Simulation summary

TiN(001)/m-HfO2(010)/TiN(001) stack, Hf atom (bonded to 6 O at 1.96 to 2.25 Å and 1 N at 2.88 Å; 2.8 Å from the defect's centre; 2.8 Å into the monoclinic HfO2(010) from the electrode's outer plane) at an O vacancy (2.0 Å into the monoclinic HfO2(010) from the electrode's outer plane) in a stack; r2SCAN meta-GGA (remark: one small model of the interface; the stack has a lower, rebuilt form); q_Bader(Hf) in the ground state: 2.65 e; electron accumulation on the atom upon its core ionization, counted over bands within approx. 1 eV of the Fermi level: 0.26
monoclinic HfO2(-111) hydroxylated to 2.3 bridged and 2.3 terminal OH groups/nm², surface Hf atom (bonded to 6 O, and to N of the adsorbate; 1.8 Å below the adsorbate-free surface's top heavy atom) beside the adsorbed product of the step O-Hf(NMe2)3* → O-HfH(NMe2)2* + MeN=CH2 (earlier: Hf(NMe2)4 binds at O-H and loses NMe2 as HNMe2), θ = 0.76 nm⁻²; r2SCAN on r2SCAN+rVV10 geometries (remark: the product may have lower forms); ground-state q_Bader(Hf): 2.64 e; net Bader charge of the core-ionized hafnium atom, core-hole charge included: 2.76 e
amorphous Si3N4 with 4.3 NH2 and 4.3 NH per nm², Hf atom (in Br3Hf; bonded to 3 Br, and to 2 N of the surface) of reacted HfBr4 (split into Br3Hf (on N) and Br (on Si)), coverage 0.86 per nm²; r2SCAN on r2SCAN+rVV10 geometries (remark: one small patch, and a learned potential made the glass; the surface is metastable, as it has a lower form; other products may be lower); ground-state q_Bader(Hf): 2.30 e
ruthenium aluminide [Pm-3m, #221], Hf substituting for Al at the (112) antiphase boundary, fault vector 1/2[11-1], slid laterally off the ideal configuration; r2SCAN meta-GGA; net atomic charge of Hf from Bader analysis, site nearest the fault plane: 1.41 e; d_min(Hf–X) at the site nearest the fault plane, X = any neighboring atom: 2.584 angstrom; hafnium Bader net charge away from the fault (bulk-like site): 1.62 e; d_NN(Hf) far from the fault: 2.649 angstrom; relaxation volume far from the fault: 7.8 Å3
hydroxylated (0001) surface of wurtzite ZnO with 5.6 bridging OH groups per nm², Hf atom (in C6H18HfN3; bonded to 3 N, and to 2 O of the surface) of the adsorbed product of the step O-H* + Hf(NMe2)4 → O-Hf(NMe2)3* + HNMe2, θ = 0.92 nm⁻²; r2SCAN on r2SCAN+rVV10 geometries (remark: the slab has an unscreened polarization field; the product may have lower forms); ground-state q_Bader(Hf): 2.44 e; net Bader charge of the core-ionized hafnium atom, core-hole charge included: 2.52 e; core-hole-induced increase in the adsorbate's Bader electron count (overestimates CT): 0.44
ruthenium metal [P63/mmc, #194], substitutional Hf solute on the Ru site at the (0001) growth fault (I1); r2SCAN meta-GGA; net atomic charge of Hf from Bader analysis, site nearest the fault plane: 1.62 e; d_min(Hf–X) at the site nearest the fault plane, X = any neighboring atom: 2.725 angstrom; hafnium Bader net charge away from the fault (bulk-like site): 1.61 e; d_NN(Hf) far from the fault: 2.703 angstrom; relaxation volume far from the fault: 6.3 Å3
Hf single atom + V_Se(top) in free-standing InSe monolayer, adsorption minimum, atom coming from beneath the sheet; r2SCAN+rVV10 (remark: the atom pulls one of the sheet's from its place); net atomic charge of Hf from Bader analysis: 1.63 e; Hf magnetic moment (Hirshfeld): 0.00 Bohr magnetons; net spin moment: 0 Bohr magnetons; shortest Hf-Se distance: 2.41 angstrom; shortest Hf-In distance: 2.85 angstrom
hafnium disilicide [Cmcm, #63], C49 structure, axes c < a < b; r2SCAN meta-GGA; Bader charge of Hf (on the site beside 10 Si): 1.41 e; Bader charge of Si (on the site beside 4 Si and 4 Hf): -0.55 e
bare Cu(111), Hf atom (bonded to 4 F, and to 2 Cu of the surface) of intact adsorbed HfF4, coverage 1.14 per nm²; r2SCAN on r2SCAN+rVV10 geometries; ground-state q_Bader(Hf): 2.58 e; net Bader charge of the core-ionized hafnium atom, core-hole charge included: 2.45 e; core-hole-induced increase in the adsorbate's Bader electron count (overestimates CT): 0.90
Si(100)-(2×1) with one OH and one H coadsorbed on each dimer in a non-alternating arrangement along the row, Hf atom (in C6H16HfN2; bonded to 2 N, and to 2 O of the surface) of the adsorbed product of the step O-H* + O-Hf(NEtMe)3* → (O)2Hf(NEtMe)2* + HNEtMe (earlier: Hf(NEtMe)4 binds at O-H and loses NEtMe as HNEtMe), θ = 0.85 nm⁻²; r2SCAN on r2SCAN+rVV10 geometries (remark: the product may have lower forms); ground-state q_Bader(Hf): 2.42 e
Hf-for-Ta substitution in amorphous Ta2N, mean of the per-site values; r2SCAN meta-GGA (remark: a learned potential made the glass); net atomic charge of Hf from Bader analysis: 1.57 e; volume of the Bader basin of Hf: 13.0 Å3; magnetic moment of the hafnium atom, m(Hf): 0.0 Bohr magnetons; distance from Hf to its nearest neighbor: 2.13 angstrom
ordered Hf0.5Zr0.5O2 [Pc, #7], (V_Zr + V_O) complex, polar o-phase, (001) planes stacked Hf/Zr/Hf/Zr, q = -2, O site with 2 × d(Zr–O) of 2.04–2.16 Å and 1 × d(Hf–O) of 2.13 Å; r2SCAN meta-GGA; Bader effective charge of an individual Hf atom at a distance of 3.5 Å from the defect center: 2.64 e; Bader effective charge of an individual Zr atom at a distance of 3.5 Å from the defect center: 2.63 e; Bader effective charge of an individual O atom at a distance of 3.8 Å from the defect center: -1.36 e; Bader effective charge of an individual Hf atom at a distance of 4.0 Å from the defect center: 2.63 e
bare Mo(110), Hf atom (bonded to 4 I, and to 4 Mo of the surface) of intact adsorbed HfI4, coverage 0.89 per nm²; r2SCAN on r2SCAN+rVV10 geometries (remark: partly dissociated, with a bond stretched by over 18%); ground-state q_Bader(Hf): 1.27 e; net Bader charge of the core-ionized hafnium atom, core-hole charge included: 0.75 e; core-hole-induced increase in the adsorbate's Bader electron count (overestimates CT): 1.36
metallic rhodium [Fm-3m, #225], Rh-site Hf at the (111) ISF; r2SCAN meta-GGA; net atomic charge of Hf from Bader analysis, site nearest the fault plane: 1.76 e; d_min(Hf–X) at the site nearest the fault plane, X = any neighboring atom: 2.704 angstrom; hafnium Bader net charge away from the fault (bulk-like site): 1.76 e; d_NN(Hf) far from the fault: 2.706 angstrom; relaxation volume far from the fault: 5.6 Å3
single Hf atom on freestanding monolayer 1H-WS2 with one W and its six coordinating S atoms removed, at its landing site; r2SCAN+rVV10; net atomic charge of Hf from Bader analysis: 1.37 e; Hf magnetic moment (Hirshfeld): 0.05 Bohr magnetons; net spin moment: 2 Bohr magnetons; shortest Hf-W distance: 3.07 angstrom
OH-terminated amorphous InGaZnO4 (6.9 OH nm⁻²), Hf atom (in Cl3Hf; bonded to 3 Cl, and to 2 O of the surface) of the adsorbed product of the step O-H* + HfCl4 → O-HfCl3* + HCl, θ = 0.86 nm⁻²; r2SCAN on r2SCAN+rVV10 geometries (remark: one small patch, and a learned potential made the glass; the surface is metastable, as it has a lower form; the product may have lower forms); ground-state q_Bader(Hf): 2.45 e; net Bader charge of the core-ionized hafnium atom, core-hole charge included: 2.51 e; core-hole-induced increase in the adsorbate's Bader electron count (overestimates CT): 0.41
(101) surface of α-cristobalite SiO2 with a single-silanol density of 4.9 nm⁻², Hf atom (in Cl3H2HfO3Zr; bonded to 3 O, and to 2 O of the surface) of the adsorbed product of the step Hf-O-H* + ZrCl4 → Hf-O-ZrCl3* + HCl (earlier: HfCl4 binds at O-H and loses Cl as HCl, then H2O replaces the grafted group's Cl with OH, releasing HCl (three times)), θ = 0.61 nm⁻²; r2SCAN on r2SCAN+rVV10 geometries (remark: the product may have lower forms); ground-state q_Bader(Hf): 2.62 e; net Bader charge of the core-ionized hafnium atom, core-hole charge included: 2.79 e; core-hole-induced increase in the adsorbate's Bader electron count (overestimates CT): 0.32
monoclinic HfO2(010) between Pt(111) electrodes, Hf atom (bonded to 4 O at 1.97 to 2.12 Å and 2 Pt at 2.67 to 3.29 Å; 2.7 Å into the monoclinic HfO2(010) from the electrode's outer plane) in a stack; r2SCAN meta-GGA (remark: one small model of the interface); q_Bader(Hf) in the ground state: 2.53 e; electron accumulation on the atom upon its core ionization, counted over bands within approx. 1 eV of the Fermi level: 0.13
single Hf adatom on a free-standing h-BN monolayer containing a single B vacancy, at its landing site; r2SCAN+rVV10; net atomic charge of Hf from Bader analysis: 1.70 e; Hf magnetic moment (Hirshfeld): 0.90 Bohr magnetons; net spin moment: 1 Bohr magnetons; shortest Hf-N distance: 1.97 angstrom
4H-SiC(0001) with a monolayer of OH (one on each top Si site), Hf atom (bonded to 4 I, and to 3 O of the surface) of intact adsorbed HfI4, θ = 1.02 nm⁻²; r2SCAN on r2SCAN+rVV10 geometries (remark: an idealized termination); ground-state q_Bader(Hf): 2.24 e; net Bader charge of the core-ionized hafnium atom, core-hole charge included: 2.04 e; core-hole-induced increase in the adsorbate's Bader electron count (overestimates CT): 0.25
hafnium orthosilicate [I41/amd, #141], V_Hf, defect charge of 0; r2SCAN meta-GGA; average Bader charge of 2 Hf atoms 3.6 Å from the defect center: 2.72 e; average Bader charge of 2 Si atoms 3.6 Å from the defect center: 3.18 e; Bader effective charge of an individual Hf atom at a distance of 3.7 Å from the defect center: 2.71 e